Calculated properties

first transition state in the aqueous cleavage of the Si-O bond of Si(CH=CH2)(CH3)2-OSiH3 (a cluster model of a silylated oxide or low-k film) by F⁻, 3 further explicit waters, etchant at 1 mol/L, associative path; at this point: Si-F forms by B3LYP-D4/C-PCM -> length of the Si–O bond to the leaving group 1.747 angstrom, imaginary frequency (absolute value) 110 cm-1, Si···F distance for the bond being formed 2.362 angstrom, ∠(incoming group···central atom–leaving group) 173 degrees
rutile SnO2 (P42/mnm), Al on Sn's site next to Sb on Sn's site, charge +1, spin 1/2, about C1 symmetry, nucleus: Sn with 6 O at 2.06 to 2.10 Å, 4.85 Å from the atom with the most spin by PBEsol on HSE06 geometries (remark: the isotropic part lacks core polarization) -> isotropic ¹¹⁹Sn hyperfine coupling constant A_iso 20.9 MHz, ¹¹⁹Sn dipolar hyperfine coupling T (A∥ = a_iso + 2T) -0.40 MHz
clean InP(110), C atom (in C2H6N; bonded to 3 H and N; one of 2 alike) of reacted Sn(NMe2)4 (split into C6H18N3Sn (on In) and C2H6N (on P)), at a coverage of 0.68/nm² by PBEsol ΔSCF on r2SCAN+rVV10 geometries (remark: not checked against measurements; other products may be lower) -> shift in C 1s binding energy from that of C bonded to 3 H and N in tetrakis(dimethylamido)tin(IV) vapour -0.58 eV
In-Ga-O in the amorphous phase (In:Ga at. ratio 1:1), O atom (bonded to 2 In and 1 Ga; 3.10 Å from the defect) at an O vacancy holding one H (charge -1; as H on metal; the missing O was bonded to 2 In and 1 Ga; nearest metals Ga at 1.5 Å, In at 1.8 Å, In at 2.3 Å, Ga at 3.0 Å and Ga at 3.3 Å) by r2SCAN meta-GGA (remark: not checked against measurements; a learned potential made the glass; it may ionize in a larger cell; metals trap two of the electrons, and in HSE06 such forms are almost never as stable as charge +1; without the cell's charged background, about 0.2 eV higher per unit of positive charge; with the core hole its sign may differ) -> initial-state contribution to the O 1s binding energy shift from the average over O atoms in the defect-free film -0.35 eV, O 1s binding energy shift in the initial-state approximation, relative to the same atom without the defect -0.11 eV
initially bare α-Al2O3(1-102), after replacing 12.3 O per nm² by S, reaction O(surface) + 1/2 S2(g) → S(surface) + 1/2 O2(g), 1.22 nm² cell by r2SCAN+rVV10 (remark: not checked against measurements; a rebuilt layer, which a real surface needn't reach) -> mean differential reaction energy over the range from zero to this coverage 2.51 eV
amorphous multicomponent oxide with In, Ga and Zn cations in a mole ratio of 1:3:6, O atom (bonded to 3 Zn; 2.93 Å from the defect) at an O vacancy holding one H (charge +1; as H on metal; the missing O was bonded to 4 Zn; nearest metals Zn at 2.0 Å, Zn at 2.0 Å, Zn at 2.9 Å, Zn at 2.9 Å and Zn at 3.3 Å) by r2SCAN meta-GGA (remark: such values missed their lab check; a learned potential made the glass) -> NQCC C_Q for ¹⁷O 2.47 MHz, electric field gradient asymmetry parameter 0.80
gaseous B(OH2), name: aquaboron by CCSD(T)//ωB97X-D3(BJ) (remark: not checked against measurements; the neutral has a lower form; this method's vertical and adiabatic electronic energies are in an impossible order, so at least one is poor) -> adiabatic electron affinity EA_ad (anion fragments into a weakly bound complex) 5.70 eV
transition state for conversion of ReCl5 and N2H4 into Re(NH2NH)Cl4 and HCl by homogeneous vapor-phase protonolysis, reaction in the triplet state by ωB97X-D3(BJ) -> r(Re–Cl) for the bond being broken 2.57 angstrom, order of the breaking rhenium-chlorine bond from Mayer analysis 0.53, r(H–N) for the bond being broken 1.31 angstrom, order of the breaking hydrogen-nitrogen bond from Mayer analysis 0.34, incipient Re–N bond distance 2.07 angstrom, Mayer bond index for the forming Re-N bond 1.37
wurtzite AlN (P63mc), Sc on Al's site next to a vacancy of Al, charge -2, spin 1/2, about C1 symmetry, nucleus: Al with 4 N at 1.87 to 1.90 Å, 1.87 Å from the atom with the most spin, the lower in isotropic coupling's size of 2 such by r2SCAN on HSE06 geometries (remark: the isotropic part lacks core polarization) -> ²⁷Al Fermi contact coupling A_iso -29.4 MHz, ²⁷Al anisotropic hyperfine constant b (A∥ = a + 2b) 0.81 MHz
tetragonal TiAl (titanium aluminide) (P4/mmm, tetragonal), L1₀, uniaxial compressive stress along [001], all other stress components zero by r2SCAN meta-GGA -> Young's modulus E in the linear elastic regime 130 GPa
α-cristobalite SiO2(101) with 4.9 single silanols per nm², band of the torsion of OH bonded to Zr (one mode per cell) at the reacting site before the step Zr-O-H* + Hf(NMe2)4 → Zr-O-Hf(NMe2)3* + HNMe2 (earlier: ZrCl4 binds at O-H and loses Cl as HCl, then H2O replaces the grafted group's Cl with OH, releasing HCl (three times)), 1.6 nm² cell by r2SCAN+rVV10 (remark: such values missed their lab check in r2SCAN+rVV10; less sure, as it couples to atoms that were held) -> harmonic wavenumber 440 cm-1, harmonic vibrational frequency upon H-to-D isotopic substitution 330 cm-1
structurally rearranged amorphous Si3N4 surface bearing NH2 and NH groups, one impact of a neutral 5 eV Cl atom, incidence ⊥ surface, N 1.12 Å off the incident axis at depth 4.2 Å, Si 0.41 Å off it at depth 5.2 Å, slab T = 0 K, depth from the top host atom (+ below, − above) by r2SCAN molecular dynamics (remark: one trajectory, not a mean; a learned potential made the glass) -> instantaneous penetration depth of the projectile at 74.8 fs 2.80 angstrom, instantaneous penetration depth of the projectile at 85.3 fs 3.13 angstrom, instantaneous penetration depth of the projectile at 131.8 fs 3.05 angstrom, instantaneous penetration depth of the projectile at 182.8 fs 1.96 angstrom, instantaneous penetration depth of the projectile at 253.3 fs 0.31 angstrom, instantaneous penetration depth of the projectile at 310.3 fs -0.72 angstrom